Calculated properties

SrNi2As2O8 (R-3), neutral O vacancy (4-fold site), 52-atom cell by r2SCAN meta-GGA (remark: doubtful: the result may have an error that comes from the set-up or the analysis) => average nearest-neighbor outward relaxation at the defect site -0.186 Å
SrPdTe (I41md) by r²SCAN+rVV10 => V/N 26.8 Å^3/atom
V6Ni7 (R-3m), neutral vacancy on the Ni sublattice (v_Ni) (6-fold site), nickel-rich, 52 atoms/cell by r2SCAN meta-GGA => energy of formation 1.88 eV
Mg4NiO5 (C2/m), (100) surface, 8.6 Å film by DFT (PBEsol) => maximum spin magnetic moment on a single atom 1.524 μB
TaNbIn (I4mm), Ga at the In position (Ga_In), 1/9 substitution by DFT (PBEsol) => DOS within ~0.4 eV of EF 0.826 states/eV per atom
TaFeTe2 (P3m1), 2D form, 3 layers thick by PBEsol+SOC => DOS within ~0.2 eV of EF 0.557 states/eV per atom, maximum spin magnetic moment on a single atom 0.834 μB, maximum magnitude of the site-projected orbital moment 0.030 μB
ordered CdSe0.25S0.5Te0.25 (Cm) by DFT-LDA (remark: doubtful: the gap is so narrow that the bands may be inverted) => reciprocal of the direction-averaged inverse hole effective mass 0.149 m0
LaZnSi (P6_3/mmc) by DFT-LDA => DOS within ~0.2 eV of EF 0.732 states/eV per atom